DFT results

We ran DFT-HSE06 on the complex formed by a N substitutional on O and a Zn substitutional on Sn in rutile SnO2 in No. 136 (charge 0, spin 1/2, about C1 symmetry, nucleus: Sn with 6 O at 2.00 to 2.09 Å, 4.67 Å from the atom with the most spin) (remark: the isotropic part lacks core polarization) and found that its principal ¹¹⁹Sn hyperfine value (smallest in size) is 16.4 MHz, its principal ¹¹⁹Sn hyperfine value (middle in size) is 17.1 MHz and its principal ¹¹⁹Sn hyperfine value (largest in size) is 17.5 MHz.